PBEsol+DMFT predicts that Co2 Cr1 Sn1 (space group #225) has a maximum dynamically screened moment of a d shell in the paramagnetic state of 3.319 μ_B and an instantaneous d-shell moment (maximum over sites) of 3.597 μ_B.
PBEsol+DMFT gives Ba2 Co1 N1 Na1 (space group #123) a maximum dynamically screened moment of a d shell in the paramagnetic state of 0.790 μ_B, an instantaneous d-shell moment (maximum over sites) of 1.697 μ_B and a quasiparticle mass enhancement 1/Z of 1.896.
PBEsol+DMFT predicts that Ge4 Ni6 Pd1 (space group #156) has a maximum dynamically screened moment of a d shell in the paramagnetic state of 0.151 μ_B, an instantaneous d-shell moment (maximum over sites) of 1.014 μ_B and a quasiparticle mass enhancement 1/Z of 1.402.
PBEsol+DMFT gives Co7 Cu1 Ta3 Ti1 (space group #156) a maximum dynamically screened moment of a d shell in the paramagnetic state of 0.348 μ_B, an instantaneous d-shell moment (maximum over sites) of 1.629 μ_B and a quasiparticle mass enhancement 1/Z of 1.386.
PBEsol+DMFT gives MgZr3Ir2NiGa2 (space group Amm2) a maximum dynamically screened moment of a d shell in the paramagnetic state of 0.035 μ_B, an instantaneous d-shell moment (maximum over sites) of 0.962 μ_B and a quasiparticle mass enhancement 1/Z of 1.028.
PBEsol+DMFT gives Cu1 Fe1 Pt6 (space group #123) a maximum dynamically screened moment of a d shell in the paramagnetic state of 2.888 μ_B and an instantaneous d-shell moment (maximum over sites) of 3.041 μ_B.
PBEsol+DMFT gives Al1 Co2 Mn1 (space group #225) (-1.5% biaxial strain in the (001) plane) a maximum dynamically screened moment of a d shell in the paramagnetic state of 3.132 μ_B and an instantaneous d-shell moment (maximum over sites) of 3.376 μ_B.
PBEsol+DMFT predicts that Hf4Mn (space group Ibam) (-1% biaxial strain in the (001) plane) has a maximum dynamically screened moment of a d shell in the paramagnetic state of 0.493 μ_B, an instantaneous d-shell moment (maximum over sites) of 2.009 μ_B and a quasiparticle mass enhancement 1/Z of 1.184.
PBEsol+DMFT predicts that MgAg2MnO4 (space group P2/m) (-2.25% biaxial strain in the (001) plane) has a maximum dynamically screened moment of a d shell in the paramagnetic state of 2.965 μ_B and an instantaneous d-shell moment (maximum over sites) of 3.159 μ_B.
PBEsol+DMFT gives Ge4 Pt1 V2 (space group #166) (on the lattice of PtNi2Ge4) a maximum dynamically screened moment of a d shell in the paramagnetic state of 1.180 μ_B, an instantaneous d-shell moment (maximum over sites) of 2.196 μ_B and a quasiparticle mass enhancement 1/Z of 1.950.
PBEsol+DMFT gives Fe7 Hf2 (space group #12) (+2.25% shear strain between [100] and [010]) a maximum dynamically screened moment of a d shell in the paramagnetic state of 1.509 μ_B, an instantaneous d-shell moment (maximum over sites) of 2.249 μ_B and a quasiparticle mass enhancement 1/Z of 2.935.
PBEsol+DMFT predicts that Co1 Ni2 Se4 (space group #12) (+1% biaxial strain in the (010) plane, other dimensions held) has a maximum dynamically screened moment of a d shell in the paramagnetic state of 0.249 μ_B, an instantaneous d-shell moment (maximum over sites) of 1.441 μ_B and a quasiparticle mass enhancement 1/Z of 1.378.